B2GP-PLYP-D3(BJ)//ωB97X-D3(BJ) gives the gas-phase dissociative ionization e⁻ + SiMe3(OPh) → SiMe3⁺ + OPh + 2 e⁻ (remark: not checked against measurements; spin-contaminated) a reaction threshold energy from thermochemistry at 0 K of 10.68 eV.
ωB97M-V//ωB97X-D3(BJ) predicts that the gas-phase dissociative ionization e⁻ + Cu(NH2)(acac) → Cu(acac)⁺ + NH2 + 2 e⁻ (acac: acetylacetonato) (remark: not checked against measurements) has a reaction threshold energy from thermochemistry at 0 K of 10.08 eV.
PBE0-D3(BJ)//ωB97X-D3(BJ) gives the gas-phase dissociative electron attachment e⁻ + SnMe3Et → SnMe2Et⁻ + CH3 (remark: not checked against measurements) a reaction threshold energy from thermochemistry at 0 K of 1.39 eV.
PBE0-D3(BJ)//ωB97X-D3(BJ) predicts that the dissociative attachment of a free electron to TiCl4(OH2) (gas phase, products TiCl3(OH2)⁻ and Cl) (remark: not checked against measurements) has a reaction threshold energy from thermochemistry at 0 K of 1.51 eV.
B2GP-PLYP-D3(BJ)//ωB97X-D3(BJ) predicts that the gas-phase ion-pair formation e⁻ + Ir(C5Me5)(CO)2 → Ir(CO)2⁻ + C5Me5⁺ + e⁻ (remark: not checked against measurements) has a reaction threshold energy from thermochemistry at 0 K of 8.92 eV.
B2GP-PLYP-D3(BJ)//ωB97X-D3(BJ) gives the gas-phase dissociative ionization e⁻ + InH2(NHMe) → InH2 + NHMe⁺ (rearranged) + 2 e⁻ (remark: not checked against measurements) a reaction threshold energy from thermochemistry at 0 K of 8.95 eV.
r²SCAN-D4//ωB97X-D3(BJ) predicts that the gas-phase dissociative ionization e⁻ + Fe(OH)(Me-amd) → Fe(OH)⁺ + Me-amd + 2 e⁻ (Me-amd: N,N'-dimethylacetamidinato) (remark: not checked against measurements) has a reaction threshold energy from thermochemistry at 0 K of 11.58 eV.
B2GP-PLYP-D3(BJ)//ωB97X-D3(BJ) predicts that the gas-phase ion-pair formation e⁻ + GaMe(O2CH) → Ga(O2CH)⁺ + CH3⁻ + e⁻ (remark: not checked against measurements) has a reaction threshold energy from thermochemistry at 0 K of 10.34 eV.
r²SCAN-D4//ωB97X-D3(BJ) predicts that the gas-phase dissociative electron attachment e⁻ + ZrCpH → ZrCp + H⁻ (remark: not checked against measurements; a ground state's spin is unsure) has a reaction threshold energy from thermochemistry at 0 K of 2.38 eV.
ωB97M-V//ωB97X-D3(BJ) predicts that the gas-phase ion-pair formation e⁻ + GaMe(OtBu) → Ga(OtBu)⁺ + CH3⁻ + e⁻ (remark: not checked against measurements) has a reaction threshold energy from thermochemistry at 0 K of 9.58 eV.
ωB97M-V//ωB97X-D3(BJ) gives the gas-phase electron-impact dissociative ionization Y(SH) + e⁻ → Y⁺ + SH + 2e⁻ (remark: not checked against measurements; a ground state's spin is unsure; spin-contaminated) a reaction threshold energy from thermochemistry at 0 K of 10.02 eV.
r²SCAN-D4//ωB97X-D3(BJ) predicts that the gas-phase dissociative electron attachment e⁻ + InMe(iBu) → In(iBu)⁻ + CH3 (remark: not checked against measurements) has a reaction threshold energy from thermochemistry at 0 K of 0.72 eV.
PBE0-D3(BJ)//ωB97X-D3(BJ) gives the gas-phase dissociative electron attachment e⁻ + GeCl3(OPh) → GeCl2(OPh)⁻ + Cl (remark: not checked against measurements) a reaction threshold energy from thermochemistry at 0 K of 0.09 eV.
PBE0-D3(BJ)//ωB97X-D3(BJ) predicts that the electron-induced heterolytic cleavage AsHBr → AsH⁺ + Br⁻ in the gas phase (remark: not checked against measurements) has a reaction threshold energy from thermochemistry at 0 K of 9.06 eV.
B2GP-PLYP-D3(BJ)//ωB97X-D3(BJ) predicts that the gas-phase ion-pair formation e⁻ + InCl3(NMe3) → InCl2(NMe3)⁺ + Cl⁻ + e⁻ (remark: not checked against measurements) has a reaction threshold energy from thermochemistry at 0 K of 7.23 eV.
r²SCAN-D4//ωB97X-D3(BJ) predicts that the dissociative attachment of a free electron to SiFClI2 (gas phase, products SiClI2⁻ and F) (remark: not checked against measurements) has a reaction threshold energy from thermochemistry at 0 K of 3.16 eV.
B2GP-PLYP-D3(BJ)//ωB97X-D3(BJ) predicts that dissociative electron ionisation of an isolated TiF4(AsH3) molecule giving neutral TiF3(AsH3), F⁺ and 2 outgoing electrons (remark: not checked against measurements) has a reaction threshold energy from thermochemistry at 0 K of 22.89 eV.
B2GP-PLYP-D3(BJ)//ωB97X-D3(BJ) gives dissociative ionization of gas-phase SrCl2 by electron impact to give SrCl⁺ + Cl + 2e⁻ (remark: not checked against measurements) a reaction threshold energy from thermochemistry at 0 K of 10.38 eV.
ωB97M-V//ωB97X-D3(BJ) gives the gas-phase dissociative ionization e⁻ + Sn(iPr)(NMe2) → Sn(iPr) + NMe2⁺ + 2 e⁻ (remark: not checked against measurements; a ground state's spin is unsure; the ion is taken intact, though it has a lower isomer) a reaction threshold energy from thermochemistry at 0 K of 11.51 eV.
PBE0-D3(BJ)//ωB97X-D3(BJ) gives the gas-phase dissociative ionization e⁻ + MoO2Me → MoO2⁺ + CH3 + 2 e⁻ (remark: not checked against measurements) a reaction threshold energy from thermochemistry at 0 K of 11.65 eV.
r²SCAN-D4//ωB97X-D3(BJ) gives the gas-phase dissociative ionization e⁻ + HfCl4(NCMe) → HfCl3(NCMe) + Cl⁺ + 2 e⁻ (NCMe: acetonitrile) (remark: not checked against measurements) a reaction threshold energy from thermochemistry at 0 K of 17.51 eV.
r²SCAN-D4//ωB97X-D3(BJ) gives gas-phase dissociative attachment (e + Hf(SH)3 → SH⁻ + Hf(SH)2) (remark: not checked against measurements) a reaction threshold energy from thermochemistry at 0 K of 1.92 eV.
r²SCAN-D4//ωB97X-D3(BJ) predicts that the gas-phase ion-pair formation e⁻ + B(OEt) → B⁻ + OEt⁺ (rearranged) + e⁻ (remark: not checked against measurements) has a reaction threshold energy from thermochemistry at 0 K of 11.89 eV.
B2GP-PLYP-D3(BJ)//ωB97X-D3(BJ) gives the gas-phase dissociative electron attachment e⁻ + WHF4 → WF4⁻ + H (remark: not checked against measurements) a reaction threshold energy from thermochemistry at 0 K of 0.26 eV.